Computed values

Cs2AuMnCl6 in P-3m1, at 6 GPa
functional: GGA-PBE
relative change in volume ΔV/V0: -20.77 %

Sn2SeTe in R-3m, at 6 GPa
functional: GGA-PBEsol
relative change in volume ΔV/V0: -9.122 %

TaVO5 in I4mm, at 20 GPa
functional: GGA-PBEsol
relative change in volume ΔV/V0: -21.02 %

ReSSe in P63mc, at 2 GPa
functional: PBE+D3(BJ)
relative change in volume ΔV/V0: -3.362 %

Heusler Cu2CoSn, at 4 GPa
functional: r²SCAN
relative change in volume ΔV/V0: -2.652 %

Ta3SeI7 in P63mc, at 2 GPa
functional: PBE+D3(BJ)
relative change in volume ΔV/V0: -5.351 %

RuCo2Si6 in P-3m1, at 20 GPa
functional: GGA-PBE
relative change in volume ΔV/V0: -8.802 %

Li2MgSb2O7 in I4/mmm, at 3 GPa
functional: GGA-PBE
relative change in volume ΔV/V0: -2.872 %

MgZnSe2 in P63mc, at 8 GPa
functional: DFT-LDA
relative change in volume ΔV/V0: -10.08 %

CaZrIr6Si4 in P6/mmm, at 9 GPa
functional: GGA-PBE
relative change in volume ΔV/V0: -3.921 %

Ti2CoAl3 in P4mm, at 5 GPa
functional: GGA-PBEsol
relative change in volume ΔV/V0: -3.563 %

VMoSe3S in P3m1, at 3 GPa
functional: PBE+D3(BJ)
relative change in volume ΔV/V0: -5.127 %

K2Br3 in R-3c, at 8 GPa
functional: GGA-PBEsol
relative change in volume ΔV/V0: -28.06 %

Au5HCl4 in I4/mmm, at 4.5 GPa
functional: r2SCAN+D3(BJ)
relative change in volume ΔV/V0: -13.72 %

YPb2TaO6 in P4/mmm, at 4 GPa
functional: GGA-PBE
relative change in volume ΔV/V0: -2.639 %

hexagonal close-packed magnesium, at 8 GPa
functional: r²SCAN
relative change in volume ΔV/V0: -13.81 %

GeBiSbTe4 in I-4m2, at 2 GPa
functional: GGA-PBE
relative change in volume ΔV/V0: -4.513 %

Zr2Nb3N5 in R-3m, at 3 GPa
functional: r²SCAN
relative change in volume ΔV/V0: -0.984 %

RuCu9Al2 in P-3m1, at 7.5 GPa
functional: r²SCAN
relative change in volume ΔV/V0: -4.045 %

calcium trisulfide in Pmm2, at 1 GPa
functional: GGA-PBEsol
relative change in volume ΔV/V0: -2.042 %

tin carbide in P63mc, at 8 GPa
functional: GGA-PBEsol
relative change in volume ΔV/V0: -5.094 %

In2Al2N3Sb in P3m1, at 2 GPa
functional: r2SCAN+D3(BJ)
relative change in volume ΔV/V0: -2.490 %

Au7Ag3Sn2Bi3 in P3m1, at 4.5 GPa
functional: GGA-PBE
relative change in volume ΔV/V0: -5.300 %

Ga2AsSb in P-4m2, at 2 GPa
functional: GGA-PBEsol
relative change in volume ΔV/V0: -3.102 %

CdGeNAs in P3m1, at 1 GPa
functional: GGA-PBE
relative change in volume ΔV/V0: -1.402 %

AlB7N8 in P-6m2, at 1.5 GPa
functional: PBE+D3(BJ)
relative change in volume ΔV/V0: -4.593 %

PbHgSe2 in P-6m2, at 2 GPa
functional: PBE+D3(BJ)
relative change in volume ΔV/V0: -5.868 %

K2Li2AsBr in R3m, at 0.5 GPa
functional: GGA-PBEsol
relative change in volume ΔV/V0: -3.310 %

InLiO in P4/mmm, at 7.5 GPa
functional: GGA-PBEsol
relative change in volume ΔV/V0: -8.102 %

HgBi2TiO6 in P4mm, at 2 GPa
functional: PBE+D3(BJ)
relative change in volume ΔV/V0: -2.709 %

Mn2NiAuSb2 in R3m, at 8 GPa
functional: GGA-PBEsol
relative change in volume ΔV/V0: -6.302 %

LaLuAl2O6 in I-42m, at 6 GPa
functional: GGA-PBE
relative change in volume ΔV/V0: -2.919 %